With r2SCAN meta-GGA, we obtain for Na2MnPuSe4 in P2/m a density of states at the Fermi energy including spin-orbit interaction of 0.25 per eV per atom.

With r2SCAN meta-GGA, we obtain for BaAg2AuZn in Imm2 a density of states at the Fermi energy including spin-orbit interaction of 0.47 per eV per atom.

Calculations on ThIrAl in P-62m with r2SCAN meta-GGA yield a density of states at the Fermi energy including spin-orbit interaction of 0.52 per eV per atom.

Calculations on Pd2IrTe6 in C2/m with r²SCAN+rVV10 yield a density of states at the Fermi energy including spin-orbit interaction of 0.40 per eV per atom.

Calculations on Pd2AuZn4 in I4/mmm with r2SCAN meta-GGA yield a density of states at the Fermi energy including spin-orbit interaction of 0.28 per eV per atom.

With r2SCAN meta-GGA, we obtain for SrThCu2Si2 in P-3m1 a density of states at the Fermi energy including spin-orbit interaction of 0.29 per eV per atom.

Calculations on Rh3Ir2 in P21/m with r2SCAN meta-GGA yield a density of states at the Fermi energy including spin-orbit interaction of 1.10 per eV per atom and a binding energy per atom relative to free atoms (SOC included) of 5.74 eV per atom.

Calculations on LaNb6Sn5 in R-3m with r2SCAN meta-GGA yield a density of states at the Fermi energy including spin-orbit interaction of 0.43 per eV per atom.

Calculations on Zr2Pd3Pt4 in C2/m with r2SCAN meta-GGA yield a density of states at the Fermi energy including spin-orbit interaction of 0.57 per eV per atom.

With r2SCAN meta-GGA, we obtain for Ca4Mg3Au in P4/mmm a density of states at the Fermi energy including spin-orbit interaction of 0.74 per eV per atom.

Calculations on Fr3KHg2F9 in P-3m1 with r2SCAN meta-GGA yield a density of states at the Fermi energy including spin-orbit interaction of 0.21 per eV per atom.

With r2SCAN meta-GGA, we obtain for HfTi2 in Cmcm a density of states at the Fermi energy including spin-orbit interaction of 0.88 per eV per atom and a binding energy per atom relative to free atoms (SOC included) of 5.07 eV per atom.